First-principles data

| Compound | Space group | Method | Result |
|---|---|---|---|
| orthorhombic Sr5As2OSe | Cmc2_1, #36 | r²SCAN+rVV10 | 4s-projected electron count per As site in the occupied bands 1.8; centre of gravity of the occupied As 4s states with respect to the top of the valence band -9.18 eV; 4p-projected electron count per As site in the occupied bands 5.0; centre of gravity of the occupied As 4p states with respect to the top of the valence band -1.09 eV; 2p-projected electron count per O site in the occupied bands 5.4; centre of gravity of the occupied O 2p states with respect to the top of the valence band -3.06 eV |
| hexagonal Al3GaAg3 | P6_3/m, #176 | r2SCAN meta-GGA | absorption cross section per particle volume (C_abs/V) for a small sphere immersed in water, 400 to 700 nm 7.8 μm²/μm³; absorption cross section per particle volume (C_abs/V) for a small sphere immersed in water, 700 to 1350 nm 1.8 μm²/μm³ |